With DFT-r2SCAN, we obtain for Hf2ZnC [Cmcm] a ρ of 11.53 g cm⁻³, a formation energy ΔE$_{cp}$ relative to the most competing phases of 16 meV atom⁻¹, an E$_{coh}$ per atom of 6.14 eV/atom and a density of states at the Fermi energy of 0.36 per eV per atom.

Calculations on Sr2VO4 [I4/mmm] with r2SCANh yield a ρ of 5.25 g cm⁻³ and a formation energy ΔE$_{cp}$ relative to the most competing phases of -18 meV atom⁻¹.

With r2SCAN+rVV10, we obtain for Cs$_2$GeS$_3$ [Cmce] a ρ of 3.65 g cm⁻³, a formation energy ΔE$_{cp}$ relative to the most competing phases of 47 meV atom⁻¹ and an E$_{coh}$ per atom of 3.59 eV/atom.

Calculations on the Ta-Nb-Ru compound Ta$_4$Nb$_4$Ru [I4/mmm] with r2SCAN+rVV10 yield a ρ of 12.81 g cm⁻³, a formation energy ΔE$_{cp}$ relative to the most competing phases of -5 meV atom⁻¹, an E$_{coh}$ per atom of 7.63 eV/atom and a density of states at the Fermi energy of 0.99 per eV per atom.

With DFT-r2SCAN, we obtain for the Zr-Cd compound Zr$_2$Cd [I4/mmm] a ρ of 7.34 g cm⁻³, a formation energy ΔE$_{cp}$ relative to the most competing phases of -6 meV atom⁻¹, an E$_{coh}$ per atom of 4.28 eV/atom and a density of states at the Fermi energy of 0.87 per eV per atom.

Calculations on PtAg [P-6m2] with r2SCAN+rVV10 yield a ρ of 15.90 g cm⁻³, a formation energy ΔE$_{cp}$ relative to the most competing phases of 12 meV atom⁻¹, an E$_{coh}$ per atom of 4.71 eV/atom and a density of states at the Fermi energy of 0.38 per eV per atom.

Calculations on Sb$_2$OSe$_2$ [C2/m] with r2SCAN+rVV10 yield a ρ of 5.77 g cm⁻³, a formation energy ΔE$_{cp}$ relative to the most competing phases of 6 meV atom⁻¹ and an E$_{coh}$ per atom of 3.42 eV/atom.

With DFT-r2SCAN, we obtain for the Sr-Ag compound Sr$_2$Ag [C2/m] a ρ of 3.93 g cm⁻³, a formation energy ΔE$_{cp}$ relative to the most competing phases of 7 meV atom⁻¹, an E$_{coh}$ per atom of 2.34 eV/atom and a density of states at the Fermi energy of 0.77 per eV per atom.

With DFT-r2SCAN, we obtain for Hf$_3$ZrC$_4$ (hafnium zirconium carbide) [Pm$\bar{3}$m] a ρ of 11.08 g cm⁻³, a formation energy ΔE$_{cp}$ relative to the most competing phases of 4 meV atom⁻¹, an E$_{coh}$ per atom of 7.97 eV/atom and a density of states at the Fermi energy of 0.12 per eV per atom.

Calculations on Sc$_2$N (scandium nitride) [R$\bar{3}$m] with DFT-PBEsol yield a ρ of 3.70 g cm⁻³, a formation energy ΔE$_{cp}$ relative to the most competing phases of 20 meV atom⁻¹ and a density of states at the Fermi energy of 0.69 per eV per atom.

Calculations on BaPt$_4$As$_6$ (barium platinum arsenide) [C2/c] with DFT-r2SCAN yield a ρ of 10.25 g cm⁻³, a formation energy ΔE$_{cp}$ relative to the most competing phases of -47 meV atom⁻¹ and an E$_{coh}$ per atom of 4.59 eV/atom.

Calculations on the Sr-Ga compound Sr$_2$Ga [C2/m] with optB86b-vdW yield a ρ of 3.48 g cm⁻³, a formation energy ΔE$_{cp}$ relative to the most competing phases of 26 meV atom⁻¹ and a density of states at the Fermi energy of 0.99 per eV per atom.

Calculations on Sr3CaN2Cl2 [Cm] with optB86b-vdW yield a ρ of 3.85 g cm⁻³ and a formation energy ΔE$_{cp}$ relative to the most competing phases of 12 meV atom⁻¹.

With r2SCAN+rVV10, we obtain for BaGa$_2$Sb$_2$O$_7$ [R32] a ρ of 4.92 g cm⁻³, a formation energy ΔE$_{cp}$ relative to the most competing phases of 38 meV atom⁻¹ and an E$_{coh}$ per atom of 4.87 eV/atom.

Experimentally, CaSn3 (Pm-3m) has a density of 6.01 g/cm³ (273 K). Calculations on the Ca-Sn compound CaSn$_3$ [Pm$\bar{3}$m] with DFT-r2SCAN yield a ρ of 6.18 g cm⁻³, a formation energy ΔE$_{cp}$ relative to the most competing phases of 53 meV atom⁻¹, an E$_{coh}$ per atom of 3.32 eV/atom and a density of states at the Fermi energy of 0.24 per eV per atom.

With DFT-r2SCAN, we obtain for the Y-Sc-Al compound YScAl [P6$_3$/mmc] a ρ of 3.69 g cm⁻³, a formation energy ΔE$_{cp}$ relative to the most competing phases of 20 meV atom⁻¹ and a density of states at the Fermi energy of 0.98 per eV per atom.

With r2SCAN+rVV10, we obtain for Cu$_3$SbSe$_3$ [P2$_1$2$_1$2$_1$] a ρ of 6.22 g cm⁻³, a formation energy ΔE$_{cp}$ relative to the most competing phases of 36 meV atom⁻¹ and an E$_{coh}$ per atom of 3.50 eV/atom.

Calculations on YCu$_3$O$_4$ (yttrium copper oxide) [Pm$\bar{3}$n] with DFT-r2SCAN yield a ρ of 6.51 g cm⁻³, a formation energy ΔE$_{cp}$ relative to the most competing phases of 69 meV atom⁻¹, an E$_{coh}$ per atom of 5.02 eV/atom and a density of states at the Fermi energy of 0.35 per eV per atom.

With DFT-PBEsol, we obtain for MgPd7Au4 [P-1] a ρ of 13.95 g cm⁻³, a formation energy ΔE$_{cp}$ relative to the most competing phases of 6 meV atom⁻¹ and a density of states at the Fermi energy of 0.60 per eV per atom.

Calculations on Sc$_3$Sb$_2$Se [Immm] with r2SCAN+rVV10 yield a ρ of 5.38 g cm⁻³, a formation energy ΔE$_{cp}$ relative to the most competing phases of 18 meV atom⁻¹, an E$_{coh}$ per atom of 4.84 eV/atom and a density of states at the Fermi energy of 0.36 per eV per atom.

As measured, Zn4Si2O7(OH)2·H2O (Imm2) has a density of 3.45 g/cm³ (hemimorphite, mineral specific gravity). Calculations on hemimorphite (Zn$_4$Si$_2$O$_7$(OH)$_2$·H$_2$O) with DFT-r2SCAN yield a ρ of 3.48 g cm⁻³, a formation energy ΔE$_{cp}$ relative to the most competing phases of 14 meV atom⁻¹ and an E$_{coh}$ per atom of 4.51 eV/atom.

Calculations on Mo4N3 [I4/mmm] with DFT-r2SCAN yield a ρ of 9.14 g cm⁻³, a formation energy ΔE$_{cp}$ relative to the most competing phases of 219 meV atom⁻¹ and a density of states at the Fermi energy of 0.65 per eV per atom.

With r2SCAN+rVV10, we obtain for BiCuW$_2$O$_8$ (bismuth copper tungsten oxide) [P$\bar{1}$] a ρ of 8.14 g cm⁻³, a formation energy ΔE$_{cp}$ relative to the most competing phases of 33 meV atom⁻¹ and an E$_{coh}$ per atom of 5.77 eV/atom.

With r2SCAN+U, we obtain for Sr2FeAlO6 [Fm-3m] a ρ of 5.44 g cm⁻³, a formation energy ΔE$_{cp}$ relative to the most competing phases of 59 meV atom⁻¹ and a density of states at the Fermi energy of 0.07 per eV per atom.

Measurements on LaBO3 (P21/m) find a density of 5.12 g/cm³ (high-temperature monoclinic, X-ray density). With DFT-r2SCAN, we obtain for H-lanthanum borate [P2$_1$/m] a ρ of 5.11 g cm⁻³, a formation energy ΔE$_{cp}$ relative to the most competing phases of 16 meV atom⁻¹ and an E$_{coh}$ per atom of 7.06 eV/atom.

Calculations on the Ti-Ag-In compound Ti$_4$AgIn [Cmmm] with DFT-r2SCAN yield a ρ of 6.41 g cm⁻³, a formation energy ΔE$_{cp}$ relative to the most competing phases of 7 meV atom⁻¹ and a density of states at the Fermi energy of 0.58 per eV per atom.

With r2SCAN+rVV10, we obtain for BaCdF$_4$ (barium cadmium fluoride) [Cmc2$_1$] a ρ of 5.44 g cm⁻³, a formation energy ΔE$_{cp}$ relative to the most competing phases of 39 meV atom⁻¹ and an E$_{coh}$ per atom of 4.49 eV/atom.

Calculations on AgCuCdSiTe$_4$ [I$\bar{4}$] with DFT-r2SCAN yield a ρ of 5.75 g cm⁻³, a formation energy ΔE$_{cp}$ relative to the most competing phases of 10 meV atom⁻¹ and an E$_{coh}$ per atom of 2.92 eV/atom.

With DFT-r2SCAN, we obtain for the Y-Co-Ga compound YCo$_2$Ga$_3$ [P6/mmm] a ρ of 7.44 g cm⁻³, a formation energy ΔE$_{cp}$ relative to the most competing phases of 51 meV atom⁻¹, an E$_{coh}$ per atom of 4.09 eV/atom and a density of states at the Fermi energy of 0.44 per eV per atom.

With DFT-r2SCAN, we obtain for Fe5Ni [Cmmm] a ρ of 8.05 g cm⁻³, a formation energy ΔE$_{cp}$ relative to the most competing phases of 8 meV atom⁻¹, an E$_{coh}$ per atom of 4.71 eV/atom and a density of states at the Fermi energy of 0.52 per eV per atom.

Calculations on InGeTe3 [R-3] with r2SCAN+rVV10 yield a ρ of 5.95 g cm⁻³, a formation energy ΔE$_{cp}$ relative to the most competing phases of -26 meV atom⁻¹ and an E$_{coh}$ per atom of 3.11 eV/atom.

Calculations on CuHg$_2$AlS$_4$ (copper mercury aluminum sulfide) [I$\bar{4}$] with DFT-r2SCAN yield a ρ of 5.90 g cm⁻³, a formation energy ΔE$_{cp}$ relative to the most competing phases of 16 meV atom⁻¹ and an E$_{coh}$ per atom of 3.12 eV/atom.